TiGaAlGe (space group I4̄m2, No. 119) by DFT (r2SCAN) => rigidity modulus 76 GPa, Young's modulus 187 GPa